Simulation summary

Q: What does PBEsol give for ordered Ba0.5Sr0.5Hf0.5Zr0.5O3 in P4/nmm, no. 129?
A: The lattice parameter along the a axis is 5.861 Å, the lattice parameter c is 8.289 Å, the mass density is 6.890 g/cc and the nearest-neighbor distance averaged over all atoms is 2.240 Å.

Task: estimate the r2SCAN result for MAX-phase Ti2AlN (ε_biax = -3% in the (0001) plane, all other strains zero).
Answer: density of states N(E) averaged over approximately EF ± 0.2 eV 0.420 states/eV per atom

Q: What does LDA give for AuInBr4 in P3m1, no. 156?
A: The formation energy from the elements is -0.57 eV/atom.

Task: estimate the PBE result for Pd3TeO6 in R3, no. 146.
Answer: calculated band gap 0.00 eV